Computed values

| crystal | space group | case | method | remark | surface energy [J/m2] |
|---|---|---|---|---|---|
| InAlAsP | P3m1, no. 156 | (11-20) slab, film 4.1 angstroms in thickness | GGA-PBEsol | doubtful: it includes the strain energy of another functional's geometry | 0.6 |